Simulation summary

Calculations on C₁₁H₁₉NO₆ (space group P2₁) with r²SCAN+rVV10 yield a formation energy per atom of -0.44 eV atom⁻¹. Calculations on C₃H₃AgN₂O₃S (space group P2₁/c) with r²SCAN+rVV10 yield a formation energy per atom of -0.38 eV atom⁻¹. With DFT-r2SCAN, we obtain for Mg5ZnGa6 (space group Immm) a formation energy per atom of -0.09 eV atom⁻¹. Calculations on CsKCdI4 (space group P21/m) with r²SCAN+rVV10 yield a formation energy per atom of -1.31 eV atom⁻¹. Calculations on LaZnFeTiO₆ (space group Pc) with r²SCAN+U yield a formation energy per atom of -2.69 eV atom⁻¹. Calculations on HfV₂H₄ (space group I4₁/a) with DFT-r2SCAN yield a formation energy per atom of -0.35 eV atom⁻¹. With DFT-r2SCAN, we obtain for Y₂AgZn₇ (space group P4̄m2) a formation energy per atom of -0.32 eV atom⁻¹. With DFT-r2SCAN, we obtain for La5Rh15B4 (space group P4/mmm) a formation energy per atom of -0.67 eV atom⁻¹. Calculations on ScPtZn2 (space group Fm-3m) with DFT-r2SCAN yield a formation energy per atom of -0.73 eV atom⁻¹. Calculations on BiGeF₅ (space group P1) with DFT-r2SCAN yield a formation energy per atom of -2.40 eV atom⁻¹. With DFT-r2SCAN, we obtain for Y₆RhP₂Se₃ (space group C2/m) a formation energy per atom of -1.81 eV atom⁻¹. Calculations on Fe₅Zn₂Ga (space group I4/mmm) with DFT-r2SCAN yield a formation energy per atom of -0.06 eV atom⁻¹.